monoclinic Sc3ReO (space group C2/m, No. 12), (10-2) surface plane
functional: r2SCAN
work function Φ: 3.07 eV

monoclinic La3Nd2Sn4 (space group P21/c, No. 14), (011) surface plane
functional: r2SCAN+rVV10
work function Φ: 3.61 eV

TbCu4Al8 (space group I4/mmm), (310) surface
functional: r2SCAN
work function Φ: 4.24 eV

orthorhombic Y3Ga4 (space group Immm, No. 71), (001) surface plane
functional: r2SCAN
work function Φ: 2.66 eV

monoclinic Y3AgGa3 (space group C2/m, No. 12), (100) surface plane
functional: r2SCAN
work function Φ: 3.25 eV

ThIr2Si2 (space group P4/nmm), (100) surface
functional: r2SCAN
work function Φ: 4.23 eV

tetragonal Hf4TaN4 (space group I4/m, No. 87), (001) surface plane
functional: LDA
work function Φ: 3.20 eV

rhombohedral La2SnTe (space group R-3m, No. 166), (10-17) surface plane
functional: r2SCAN+rVV10
work function Φ: 3.80 eV

HfZrN2 (space group R-3m), (10-14) surface
functional: r2SCAN+rVV10
work function Φ: 2.20 eV

trigonal Sc6Ga2O (space group P-3m1, No. 164), (02-21) surface plane
functional: r2SCAN+rVV10
work function Φ: 3.59 eV

tetragonal TbRh2Si2 (space group I4/mmm, No. 139), (103) surface plane
functional: r2SCAN
work function Φ: 4.20 eV

CsCl-type ScPt, (111) surface plane
functional: r2SCAN
work function Φ: 3.54 eV

rhombohedral In3Te4 (space group R-3m, No. 166), (0001) surface plane
functional: rev-vdW-DF2
work function Φ: 5.19 eV

Ni3RhGe8 (space group Pm-3m), (111) surface, no spin
functional: RPBE
work function Φ: 4.30 eV

cubic Li2CdSb (space group Fm-3m, No. 225), (311) surface plane
functional: r2SCAN+rVV10
work function Φ: 3.60 eV

Nb5GaC2 (space group Immm), (010) surface
functional: r2SCAN
work function Φ: 3.50 eV

Hf3Zr6N (space group Cmc21), (110) surface
functional: r2SCAN
work function Φ: 3.57 eV

A15 V3Sb (space group Pm-3n), (100) surface
functional: r2SCAN
work function Φ: 3.86 eV

trigonal Hf6CN2 (space group P-31m, No. 162), (2-1-12) surface plane
functional: PBEsol
work function Φ: 3.28 eV

monoclinic Mn3Ga4 (space group C2/m, No. 12), (11-3) surface plane
functional: r2SCAN
work function Φ: 4.47 eV

cubic Er2CuAl (space group Fm-3m, No. 225), (110) surface plane
functional: r2SCAN+rVV10
work function Φ: 3.83 eV

Rh2ZrGa (space group I4/mmm), (213) surface
functional: r2SCAN
work function Φ: 4.20 eV

Ta2W4Mo (space group R-3m), (11-20) surface
functional: r2SCAN
work function Φ: 4.76 eV

tetragonal BaPd2Sb2 (space group I4/mmm, No. 139), (103) surface plane
functional: r2SCAN+rVV10
work function Φ: 3.71 eV